DFT results

Q: What does r²SCAN+rVV10 give for amorphous Zr55Ti45 oxide (remark: a learned potential made the glass)?
A: The cv (harmonic, 100 K) is 0.194 J g⁻¹ K⁻¹, the cv (harmonic, 150 K) is 0.314 J g⁻¹ K⁻¹, the cv (harmonic, 200 K) is 0.410 J g⁻¹ K⁻¹, the cv (harmonic, 250 K) is 0.482 J g⁻¹ K⁻¹, the cv (harmonic, 300 K) is 0.534 J g⁻¹ K⁻¹ and the cv (harmonic, 400 K) is 0.601 J g⁻¹ K⁻¹.

Q: What does r²SCAN+rVV10 give for amorphous Si60N21B11H8 at 2.279 g/cm³ (remark: a learned potential made the glass; the alloy has partly unmixed)?
A: The cv (harmonic, 500 K) is 0.966 J g⁻¹ K⁻¹ and the cv (harmonic, 600 K) is 1.02 J g⁻¹ K⁻¹.

Q: What does r²SCAN+rVV10 give for amorphous silicon aluminum oxynitride (Si0.63Al0.37O1.343N0.315) (remark: a learned potential made the glass)?
A: The cv (harmonic, 500 K) is 0.982 J g⁻¹ K⁻¹ and the cv (harmonic, 600 K) is 1.05 J g⁻¹ K⁻¹.

Task: estimate the r²SCAN+rVV10 result for amorphous silicon-carbon-nitrogen-hydrogen (67 at.% Si, 6 at.% C, 7 at.% N and 20 at.% H, ρ = 2.205 g/cm³) (remark: a learned potential made the glass; the alloy has partly unmixed).
Answer: cv (harmonic, 500 K) 0.964 J g⁻¹ K⁻¹ and cv (harmonic, 600 K) 1.01 J g⁻¹ K⁻¹

Task: estimate the r²SCAN+rVV10 result for a-Se0.94Si0.06 (remark: a learned potential made the glass).
Answer: cv (harmonic, 500 K) 0.321 J g⁻¹ K⁻¹ and cv (harmonic, 600 K) 0.324 J g⁻¹ K⁻¹

Q: What does r²SCAN+rVV10 give for a-S0.58Te0.19Sb0.18Ge0.05 (remark: a learned potential made the glass)?
A: The cv (harmonic, 500 K) is 0.354 J g⁻¹ K⁻¹ and the cv (harmonic, 600 K) is 0.357 J g⁻¹ K⁻¹.

Task: estimate the r²SCAN+rVV10 result for amorphous silicon yttrium oxynitride (Si0.69Y0.31O0.738N0.738) (remark: a learned potential made the glass).
Answer: cv (harmonic, 500 K) 0.727 J g⁻¹ K⁻¹ and cv (harmonic, 600 K) 0.769 J g⁻¹ K⁻¹

Q: What does r²SCAN+rVV10 give for a-Se0.48As0.31Ge0.12Sb0.09 (remark: a learned potential made the glass)?
A: The cv (harmonic, 500 K) is 0.303 J g⁻¹ K⁻¹ and the cv (harmonic, 600 K) is 0.305 J g⁻¹ K⁻¹.

Task: estimate the r²SCAN+rVV10 result for amorphous Si93Ca7 oxynitride with 18% N (remark: a learned potential made the glass).
Answer: cv (harmonic, 500 K) 0.956 J g⁻¹ K⁻¹ and cv (harmonic, 600 K) 1.02 J g⁻¹ K⁻¹

Q: What does r2SCAN give for amorphous Fe71B18Zr11 (remark: a learned potential made the glass)?
A: The cv (harmonic, 100 K) is 0.227 J g⁻¹ K⁻¹, the cv (harmonic, 150 K) is 0.316 J g⁻¹ K⁻¹, the cv (harmonic, 200 K) is 0.369 J g⁻¹ K⁻¹, the cv (harmonic, 250 K) is 0.402 J g⁻¹ K⁻¹, the cv (harmonic, 300 K) is 0.422 J g⁻¹ K⁻¹ and the cv (harmonic, 400 K) is 0.446 J g⁻¹ K⁻¹.

Q: What does r²SCAN+rVV10 give for a-Se0.58Sb0.22Ge0.2 (remark: a learned potential made the glass)?
A: The cv (harmonic, 500 K) is 0.282 J g⁻¹ K⁻¹ and the cv (harmonic, 600 K) is 0.283 J g⁻¹ K⁻¹.

Task: estimate the r²SCAN+rVV10 result for a-C-B-Si (10 at.% B and 5 at.% Si, balance C, ρ = 3.046 g/cm³) (remark: a learned potential made the glass).
Answer: cv (harmonic, 500 K) 1.24 J g⁻¹ K⁻¹ and cv (harmonic, 600 K) 1.40 J g⁻¹ K⁻¹

Task: estimate the r2SCAN result for amorphous Fe0.72B0.2W0.08 alloy (remark: a learned potential made the glass).
Answer: cv (harmonic, 100 K) 0.196 J g⁻¹ K⁻¹, cv (harmonic, 150 K) 0.276 J g⁻¹ K⁻¹, cv (harmonic, 200 K) 0.325 J g⁻¹ K⁻¹, cv (harmonic, 250 K) 0.356 J g⁻¹ K⁻¹, cv (harmonic, 300 K) 0.376 J g⁻¹ K⁻¹ and cv (harmonic, 400 K) 0.400 J g⁻¹ K⁻¹

Task: estimate the r²SCAN+rVV10 result for amorphous Ge22Sb18Se60 (remark: a learned potential made the glass).
Answer: cv (harmonic, 500 K) 0.287 J g⁻¹ K⁻¹ and cv (harmonic, 600 K) 0.289 J g⁻¹ K⁻¹

Task: estimate the r²SCAN+rVV10 result for amorphous Si50La30Hf20 oxide (remark: a learned potential made the glass).
Answer: cv (harmonic, 500 K) 0.497 J g⁻¹ K⁻¹ and cv (harmonic, 600 K) 0.520 J g⁻¹ K⁻¹

Q: What does r²SCAN+rVV10 give for amorphous boron-carbon-hydrogen (40 at.% B, 55 at.% C and 5 at.% H, ρ = 2.449 g/cm³) (remark: a learned potential made the glass)?
A: The cv (harmonic, 100 K) is 0.140 J g⁻¹ K⁻¹, the cv (harmonic, 150 K) is 0.320 J g⁻¹ K⁻¹, the cv (harmonic, 200 K) is 0.526 J g⁻¹ K⁻¹, the cv (harmonic, 250 K) is 0.733 J g⁻¹ K⁻¹, the cv (harmonic, 300 K) is 0.926 J g⁻¹ K⁻¹ and the cv (harmonic, 400 K) is 1.25 J g⁻¹ K⁻¹.

Task: estimate the r2SCAN result for amorphous Ni0.63Ir0.28P0.09 alloy (remark: a learned potential made the glass; some cells are partly ordered).
Answer: cv (harmonic, 100 K) 0.156 J g⁻¹ K⁻¹, cv (harmonic, 150 K) 0.202 J g⁻¹ K⁻¹, cv (harmonic, 200 K) 0.226 J g⁻¹ K⁻¹, cv (harmonic, 250 K) 0.239 J g⁻¹ K⁻¹, cv (harmonic, 300 K) 0.246 J g⁻¹ K⁻¹ and cv (harmonic, 400 K) 0.255 J g⁻¹ K⁻¹

Q: What does r²SCAN+rVV10 give for a-La0.44Ta0.31Al0.25O1.81 (remark: a learned potential made the glass)?
A: The cv (harmonic, 500 K) is 0.408 J g⁻¹ K⁻¹ and the cv (harmonic, 600 K) is 0.422 J g⁻¹ K⁻¹.

Q: What does r2SCAN give for a-W0.64N0.36 (remark: a learned potential made the glass)?
A: The cv (harmonic, 100 K) is 0.0969 J g⁻¹ K⁻¹, the cv (harmonic, 150 K) is 0.125 J g⁻¹ K⁻¹, the cv (harmonic, 200 K) is 0.144 J g⁻¹ K⁻¹, the cv (harmonic, 250 K) is 0.158 J g⁻¹ K⁻¹, the cv (harmonic, 300 K) is 0.168 J g⁻¹ K⁻¹ and the cv (harmonic, 400 K) is 0.180 J g⁻¹ K⁻¹.

Q: What does r²SCAN+rVV10 give for a-Hf0.5Zr0.31Si0.19Ox (remark: a learned potential made the glass)?
A: The cv (harmonic, 100 K) is 0.139 J g⁻¹ K⁻¹, the cv (harmonic, 150 K) is 0.214 J g⁻¹ K⁻¹, the cv (harmonic, 200 K) is 0.272 J g⁻¹ K⁻¹, the cv (harmonic, 250 K) is 0.317 J g⁻¹ K⁻¹, the cv (harmonic, 300 K) is 0.350 J g⁻¹ K⁻¹ and the cv (harmonic, 400 K) is 0.395 J g⁻¹ K⁻¹.

Q: What does r²SCAN+rVV10 give for a-Si0.38B0.34Al0.28O1.69 (remark: a learned potential made the glass; the cells have voids)?
A: The cv (harmonic, 100 K) is 0.288 J g⁻¹ K⁻¹, the cv (harmonic, 150 K) is 0.445 J g⁻¹ K⁻¹, the cv (harmonic, 200 K) is 0.580 J g⁻¹ K⁻¹, the cv (harmonic, 250 K) is 0.696 J g⁻¹ K⁻¹, the cv (harmonic, 300 K) is 0.794 J g⁻¹ K⁻¹ and the cv (harmonic, 400 K) is 0.946 J g⁻¹ K⁻¹.

Task: estimate the r²SCAN+rVV10 result for amorphous Si61B32Zn7 oxide (remark: a learned potential made the glass).
Answer: cv (harmonic, 100 K) 0.284 J g⁻¹ K⁻¹, cv (harmonic, 150 K) 0.425 J g⁻¹ K⁻¹, cv (harmonic, 200 K) 0.546 J g⁻¹ K⁻¹, cv (harmonic, 250 K) 0.651 J g⁻¹ K⁻¹, cv (harmonic, 300 K) 0.741 J g⁻¹ K⁻¹ and cv (harmonic, 400 K) 0.884 J g⁻¹ K⁻¹

Task: estimate the r²SCAN+rVV10 result for a-Ta0.82Zr0.1Si0.08O2.41 (remark: a learned potential made the glass).
Answer: cv (harmonic, 100 K) 0.136 J g⁻¹ K⁻¹, cv (harmonic, 150 K) 0.199 J g⁻¹ K⁻¹, cv (harmonic, 200 K) 0.248 J g⁻¹ K⁻¹, cv (harmonic, 250 K) 0.285 J g⁻¹ K⁻¹, cv (harmonic, 300 K) 0.313 J g⁻¹ K⁻¹ and cv (harmonic, 400 K) 0.351 J g⁻¹ K⁻¹

Task: estimate the r²SCAN+rVV10 result for amorphous Zn74Al18Sn8 oxide (remark: a learned potential made the glass).
Answer: cv (harmonic, 500 K) 0.597 J g⁻¹ K⁻¹ and cv (harmonic, 600 K) 0.616 J g⁻¹ K⁻¹